Calculated properties

When the reaction Hf(NMe2)4 → C8H23HfN4* + H* (by C-H scission, on the surface's metal atoms; Hf(NMe2)4 = tetrakis(dimethylamido)hafnium) at a full inhibitor layer of aniline (bound by aniline → C6H6N* + ½ H2; 3.5 per nm²) on W(110), with half a layer of O in threefold hollows (2×1) (1.70 nm² cell) is calculated with rev-vdW-DF2//r2SCAN+rVV10 (remark: not checked against measurements), the transition-state energy relative to the separated reactants is 1.24 eV, the activation barrier relative to the adsorbed state is 1.77 eV and the ETS(inhibited) − ETS(uninhibited), each at its best site is 3.14 eV. When the reaction O-H* + HfCl4 → O-HfCl3* + HCl at a full inhibitor layer of (dimethylamino)trimethylsilane (bound by SiMe3(NMe2) + H* → SiC3H9* + C2H7N; 3.1 per nm²) on hydroxylated monoclinic HfO2(-111), with 2.3 terminal OH and 2.3 bridging OH per nm² (1.31 nm² cell) is calculated with optB88-vdW//r2SCAN+rVV10 (remark: not checked against measurements; a higher saddle may lie on the way; an unconfirmed saddle), the transition-state energy relative to the separated reactants is 2.59 eV, the activation barrier relative to the adsorbed state is 3.03 eV and the ETS(inhibited) − ETS(uninhibited), each at its best site is 4.76 eV. When the reaction HfCl4 → HfCl3* + Cl* at a full inhibitor layer of butylsilane (bound by SiH3(nBu) → SiC4H10* + H2; 6.3 per nm²) on bare Ru(0001) (1.57 nm² cell) is calculated with optB88-vdW//r2SCAN+rVV10 (remark: not checked against measurements; from a constrained structure, not a true saddle; the inhibitors move aside, over an unknown barrier; the reference layer relaxed to a lower form), the transition-state energy relative to the separated reactants is 4.64 eV, the activation barrier relative to the adsorbed state is 5.11 eV and the ETS(inhibited) − ETS(uninhibited), each at its best site is 6.89 eV. When the reaction O-H* + MoO2Cl2 → O-MoO2Cl* + HCl at a full inhibitor layer of benzoic acid (bound by PhCOOH + OH* → C7H5O2* + H2O; 3.4 per nm²) on amorphous SiO2 film surface with an areal OH density of 4.1/nm² (1.45 nm² cell) is calculated with HSE06-D3(BJ)//r2SCAN+rVV10 (remark: not checked against measurements; one patch of a glass that a learned potential made; the slab has a lower form), the transition-state energy relative to the separated reactants is 1.17 eV, the activation barrier relative to the adsorbed state is 1.74 eV, the E(adsorbed products) − E(separated reactants) is 1.07 eV and the ΔE_rxn (separated reactants → separated products) is 0.68 eV. We ran r2SCAN+rVV10 on the reaction [CH3O]* + Ru(tmm)(CO)3 → [CH3O]Ru(tmm)(CO)2* + CO (Ru(tmm)(CO)3 = tricarbonyl(trimethylenemethane)ruthenium) at a full inhibitor layer of trimethoxy(phenyl)silane (bound by SiPh(OMe)3 → SiC8H11O2* + CH3O*; 1.1 per nm²) on clean (100)-oriented TiN surface (1.78 nm² cell) (remark: not checked against measurements; from a constrained structure, not a true saddle) and found that its transition-state energy relative to the separated reactants is 0.99 eV and its activation barrier relative to the adsorbed state is 1.85 eV. We ran r2SCAN+rVV10 on the reaction Ru(EtCp)2 → C14H17Ru* + H* (by C-H scission; Ru(EtCp)2 = bis(ethylcyclopentadienyl)ruthenium) at a full inhibitor layer of butanethiol (bound by BuSH + OH* → C4H9S* + H2O; 4.1 per nm²) on amorphous MoO3 with 4.1 OH/nm² (model of the native oxide on Mo) (1.46 nm² cell) (remark: not checked against measurements; a higher saddle may lie on the way; a surface atom is drawn up, over an unknown barrier; from a constrained structure, not a true saddle; its electronic state is in doubt; one patch of a glass that a learned potential made) and found that its transition-state energy relative to the separated reactants is 1.28 eV, its activation barrier relative to the adsorbed state is 2.19 eV and its ETS(inhibited) − ETS(uninhibited), each at its best site is 1.22 eV. We ran optB88-vdW//r2SCAN+rVV10 on the reaction Ru(chd)(CO)3 → Ru(chd)(CO)2* + CO* (Ru(chd)(CO)3 = tricarbonyl(1,3-cyclohexadiene)ruthenium) at a full inhibitor layer of aniline (bound by aniline → C6H6N* + ½ H2; 5.4 per nm²), less one molecule per cell, on bare Cu(111) surface (1.48 nm² cell) (remark: not checked against measurements; from a constrained structure, not a true saddle) and found that its transition-state energy relative to the separated reactants is 2.23 eV, its activation barrier relative to the adsorbed state is 2.89 eV and its ETS(inhibited) − ETS(uninhibited), each at its best site is 2.72 eV. When the reaction O-[C3H9Si]* + Hf(NMe2)4 → O-Hf(NMe2)3* + [C3H9Si]NMe2 (Hf(NMe2)4 = tetrakis(dimethylamido)hafnium) at a full inhibitor layer of (dimethylamino)trimethylsilane (bound by SiMe3(NMe2) + H* → SiC3H9* + C2H7N; 2.3 per nm²) on hydroxylated rutile SnO2(110), with 4.7 terminal OH and 4.7 bridging OH per nm² (1.29 nm² cell) is calculated with rev-vdW-DF2//r2SCAN+rVV10 (remark: not checked against measurements; a higher saddle may lie on the way; an unconfirmed saddle; may be too low, as electrons probably enter the slab's coarsely sampled conduction band; other bonds change too; sensitive to the slab's thickness; the true top may be higher), the transition-state energy relative to the separated reactants is 1.23 eV and the activation barrier relative to the adsorbed state is 1.80 eV. We ran rev-vdW-DF2//r2SCAN+rVV10 on the reaction O-[C3H9Si]* + MoO2Cl2 → O-MoOCl2(O[C3H9Si])* at a full inhibitor layer of (dimethylamino)trimethylsilane (bound by SiMe3(NMe2) + H* → SiC3H9* + C2H7N; 2.8 per nm²) on hydroxylated (0001) surface of wurtzite ZnO with 5.6 bridging OH groups per nm² (1.44 nm² cell) (remark: not checked against measurements; other bonds change too; the polar slab has an unscreened field; the top may be a constrained point on the way into the layer) and found that its transition-state energy relative to the separated reactants is 1.05 eV. We ran rev-vdW-DF2//r2SCAN+rVV10 on the reaction MoO2Cl2 → MoOCl2* + O* at a full inhibitor layer of butanethiol (bound by BuSH → C4H9S* + H*; 4.4 per nm²), less one molecule per cell, on bare Pnma-NiSi(010) (b < a, c) (1.13 nm² cell) (remark: not checked against measurements; from a constrained structure, not a true saddle; the reference layer relaxed to a lower form; the slab has a lower form; the top may be a constrained point on the way into the layer) and found that its transition-state energy relative to the separated reactants is -0.17 eV and its ETS(inhibited) − ETS(uninhibited), each at its best site is 1.47 eV. When the reaction O-[C4H12NSi]* + Ru(EtCp)2 → O-Ru(EtCp)* + [C4H12NSi]EtCp (Ru(EtCp)2 = bis(ethylcyclopentadienyl)ruthenium) at a full inhibitor layer of bis(dimethylamino)dimethylsilane (bound by SiMe2(NMe2)2 + H* → SiC4H12N* + C2H7N; 1.9 per nm²) on disordered RuO2 on Ru(0001) with an OH density of 3.8 nm⁻² (ruthenium native-oxide model) (1.57 nm² cell) is calculated with optB88-vdW//r2SCAN+rVV10 (remark: not checked against measurements; from a constrained structure, not a true saddle; its electronic state is in doubt; one patch of a glass that a learned potential made), the transition-state energy relative to the separated reactants is 4.35 eV and the activation barrier relative to the adsorbed state is 5.35 eV. We ran rev-vdW-DF2//r2SCAN+rVV10 on the reaction CoCp2 → Co(C5H5)* + C5H5* (CoCp2 = bis(cyclopentadienyl)cobalt) on bare Mo(110) (1.12 nm² cell) (remark: r2SCAN+rVV10 missed its lab check on barriers; from a constrained structure, not a true saddle) and found that its transition-state energy relative to the separated reactants is -2.94 eV. When the reaction O-H* + MoCl5 → O-MoCl4* + HCl at a full inhibitor layer of aniline (bound by aniline + OH* → C6H6N* + H2O; 3.3 per nm²), less one molecule per cell, on hydroxylated (0001) surface of hexagonal La2O3 with 10.0 OH groups per nm² (1.20 nm² cell) is calculated with HSE06-D3(BJ)//r2SCAN+rVV10 (remark: not checked against measurements; from a constrained structure, not a true saddle; the slab has a lower form; the surface has many forms, and lower ones may exist; the true top may be higher), the transition-state energy relative to the separated reactants is -2.20 eV and the ETS(inhibited) − ETS(uninhibited), each at its best site is 2.02 eV. When the reaction Ru(tmm)(CO)3 → C7H5O3Ru* + H* (by C-H scission; Ru(tmm)(CO)3 = tricarbonyl(trimethylenemethane)ruthenium) at a full inhibitor layer of butanethiol (bound by BuSH + OH* → C4H9S* + H2O; 5.7 per nm²) on wurtzite CoO(0001) with 5.7 bridging OH per nm² (a model of native cobalt oxide) (1.40 nm² cell) is calculated with HSE06-D3(BJ)//r2SCAN+rVV10 (remark: not checked against measurements; a structure isn't fully relaxed; from a constrained structure, not a true saddle), the transition-state energy relative to the separated reactants is 6.59 eV, the activation barrier relative to the adsorbed state is 6.93 eV and the ETS(inhibited) − ETS(uninhibited), each at its best site is 6.33 eV. When the reaction CoCp(CO)2 → Co(CO)2* + C5H5* (CoCp(CO)2 = dicarbonyl(cyclopentadienyl)cobalt) at a full inhibitor layer of butanethiol (bound by BuSH → C4H9S* + ½ H2; 6.1 per nm²) on bare Co(0001) (1.47 nm² cell) is calculated with optB88-vdW//r2SCAN+rVV10 (remark: not checked against measurements; the inhibitors move aside, over an unknown barrier; the top may be a constrained point on the way into the layer), the transition-state energy relative to the separated reactants is 3.63 eV and the ETS(inhibited) − ETS(uninhibited), each at its best site is 5.71 eV. When the reaction Ru(C5H5)Et(CO)2* + H2 → RuH(C5H5)(CO)2* + C2H6 on amorphous Si3N4 with 4.3 NH2 and 4.3 NH per nm², carrying the product of RuCpEt(CO)2 → RuC9H10O2* (with new covalent bonds) (1.16 nm² cell) is calculated with rev-vdW-DF2//r2SCAN+rVV10 (remark: not checked against measurements; a higher saddle may lie on the way; an approximate top, which may be no true saddle; its edge-sharing tetrahedra may be unusually reactive; one patch of a glass that a learned potential made; the reference surface relaxed to a lower form; the slab has a lower form), the transition-state energy relative to the separated reactants is 1.79 eV. We ran optB88-vdW//r2SCAN+rVV10 on the reaction O-H* + Ru(acac)3 → O-Ru(acac)2* + Hacac (Ru(acac)3 = tris(acetylacetonato)ruthenium) on hydroxylated m-ZrO2(-111) with 4.5 bridging OH/nm² (1.33 nm² cell) (remark: r2SCAN+rVV10 missed its lab check on barriers; crowded by its periodic images) and found that its transition-state energy relative to the separated reactants is -0.62 eV. When the reaction Mo(PhEt)(PhEt·H)* + H2 → MoH(PhEt)* + PhEt·H2 on amorphous Ta2O5 with 4.7 OH per nm², carrying the product of O-H* + Mo(PhEt)2 → O-Mo(PhEt)(PhEt·H)* (1.27 nm² cell) is calculated with r2SCAN+rVV10 (remark: not checked against measurements; a lower path may exist; a structure isn't fully relaxed; one patch of a glass that a learned potential made; the precursor's own reaction is doubtful; the reference surface isn't in its lowest form; the saddle may be that of another motion; the slab has a lower form; the surface rearranged as it relaxed), the transition-state energy relative to the separated reactants is 0.85 eV.